## tin silicide SnSi₆ (C2/m, no. 12), neutral H at an interstitial site (Hᵢ), 42-atom supercell, Si-rich conditions
PET-OMat-S (machine-learned potential) results
formation energy: 1.28 eV

## Ni2MnIn (Fm-3m), (110) surface, 8.4 Å film
AM05 results
remark: doubtful: it includes the strain energy of another functional's geometry
surface energy: 1.81 J/m²